First-principles data

Q: What does r2SCAN give for glassy Al2O3-Ta2O5-HfO2 (28.9 mol% Al2O3 and 27.3 mol% Ta2O5, balance HfO2) (remark: a learned potential made the glass)?
A: The low-frequency dielectric constant is 14.1.